Crystal; Symmetry; System; Functional; Remark; Result
monoclinic HfO₂; -; tungsten at an interstitial site, net spin 0 μB at charge +4 and 1 μB at charge +3; DD-r2SCAN; "the spin is unsure; a lower electronic state was found; an unsure charge correction; the host also self-traps holes; such barriers missed their lab check, and real ones can be far lower"; "classical h⁺ capture barrier (CCD curve crossing, q_initial = +3) 0.81 eV; Marcus barrier for valence-band hole capture by the +3 charge state 0.73 eV"
wurtzite AlN; P6₃mc, hexagonal; complex of an aluminum monovacancy and a nitrogen monovacancy, net spin 1 μB at charge +3 and 0 μB at charge +2, in a metastable form at charge +2; DD-r2SCAN; "the spin is unsure; may be a broken-symmetry spin state; the carrier changes its orbital on the way; such barriers missed their lab check, and real ones can be far lower"; "classical h⁺ capture barrier (CCD curve crossing, q_initial = +2) 0.01 eV; Marcus barrier for valence-band hole capture by the +2 charge state 0.02 eV"
monoclinic ZrO2; P21/c; Tc on Zr's site, net spin 2 μB at charge -3 and 1 μB at charge -4, in a metastable form at charge -3; r2SCAN meta-GGA; "one charge is never the lowest (negative U); the carrier changes its orbital on the way; one vibration describes it poorly; from an extrapolated curve; such barriers missed their lab check, and real ones can be far lower"; "classical barrier for electron capture at charge state -3 (configuration-coordinate diagram) 0.55 eV; Marcus-theory energy barrier to electron capture, initial charge -3 0.27 eV"
ZB InP; -; phosphorus self-interstitial, net spin 0 μB at charge +3 and 1 μB at charge +2; r2SCAN meta-GGA; "one charge is never the lowest (negative U); one vibration describes it poorly; from an extrapolated curve; such barriers missed their lab check, and real ones can be far lower"; classical barrier for electron capture at charge state +3 (configuration-coordinate diagram) 0.16 eV
beta-Si₃N₄; -; complex of magnesium incorporated on the silicon sublattice and hydrogen at an interstitial site, net spin 1 μB at charge -2 and 0 μB at charge -3; HSE06 hybrid DFT; "one charge is never the lowest (negative U); it has rearranged away from the named sites; the pair isn't bound at some charges; one vibration describes it poorly; from an extrapolated curve; such barriers missed their lab check, and real ones can be far lower"; classical h⁺ capture barrier (CCD curve crossing, q_initial = -3) 1.37 eV
α-quartz SiO₂; P3₂21, trigonal; boron at an interstitial site, net spin 1 μB at charge 0 and 0 μB at charge -1, in a metastable form at charge -1; DD-r2SCAN; "one charge is never the lowest (negative U); a lower electronic state was found; one vibration describes it poorly; such barriers missed their lab check, and real ones can be far lower"; "classical barrier for electron capture at charge state 0 (configuration-coordinate diagram) 0.08 eV; Marcus-theory energy barrier to electron capture, initial charge 0 0.00 eV"
corundum (Al₂O₃); -; complex of an oxygen monovacancy and an oxygen monovacancy, net spin 1 μB at charge +3 and 0 μB at charge +2; DD-r2SCAN; "one charge is never the lowest (negative U); a lower electronic state was found; the pair isn't bound at some charges; such barriers missed their lab check, and real ones can be far lower"; "classical h⁺ capture barrier (CCD curve crossing, q_initial = +2) 1.08 eV; Marcus barrier for valence-band hole capture by the +2 charge state 1.05 eV"
diamond cubic Si; -; complex of a substitutional gallium atom and a substitutional sulfur atom, net spin 0 μB at charge +1 and 1 μB at charge 0; r2SCAN meta-GGA; "from an extrapolated curve; such barriers missed their lab check, and real ones can be far lower"; classical barrier for electron capture at charge state +1 (configuration-coordinate diagram) 0.12 eV
monoclinic Ga₂O₃; -; bromine incorporated on the oxygen sublattice, on the O site with 3 Ga neighbours at a mean 1.91 Å, net spin 1 μB at charge +2 and 0 μB at charge +1; HSE06 hybrid DFT; "one charge is never the lowest (negative U); such barriers missed their lab check, and real ones can be far lower"; classical barrier for electron capture at charge state +2 (configuration-coordinate diagram) 0.97 eV
hexagonal La₂O₃; -; oxygen self-interstitial, net spin 1 μB at charge +1 and 0 μB at charge 0; HISS; "one charge is never the lowest (negative U); the carrier changes its orbital on the way; the host also self-traps holes; from an extrapolated curve; such barriers missed their lab check, and real ones can be far lower"; classical h⁺ capture barrier (CCD curve crossing, q_initial = 0) 0.03 eV
zinc-blende Si₀.₅Ge₀.₅; F4̄3m, cubic; complex of phosphorus incorporated on the silicon sublattice and a germanium monovacancy, an ordered alloy, net spin 0 μB at charge -1 and 1 μB at charge -2; HISS; "the same atoms are lower as another defect; a lower electronic state was found; such barriers missed their lab check, and real ones can be far lower"; "classical barrier for electron capture at charge state -1 (configuration-coordinate diagram) 0.01 eV; Marcus-theory energy barrier to electron capture, initial charge -1 0.01 eV; Marcus barrier for valence-band hole capture by the -2 charge state 1.32 eV"
sphalerite-type CdTe; -; ruthenium incorporated on the cadmium sublattice, net spin 3 μB at charge +1 and 4 μB at charge 0, in a metastable form at charge +1; r2SCAN meta-GGA; "a lower electronic state was found; such barriers missed their lab check, and real ones can be far lower"; classical barrier for electron capture at charge state +1 (configuration-coordinate diagram) 0.56 eV